Simulation summary

When Ba3Sr2Ge2N6 (space group C2/c) is calculated with r²SCAN with the gap of HSE06, with independent particles, the film's extinction coefficient k at 193 nm is 1.26 and the film's refractive index n at 193 nm is 2.32.

We ran r²SCAN with the gap of HSE06, with independent particles on CaAl2C2 (space group P-3m1) and found that its film's extinction coefficient k at 193 nm is 1.40 and its film's refractive index n at 193 nm is 2.76.

When LuTiTaO6 (space group P2_1/c) is calculated with r²SCAN with the gap of HSE06, with independent particles, the film's extinction coefficient k at 193 nm is 0.98 and the film's refractive index n at 193 nm is 2.83.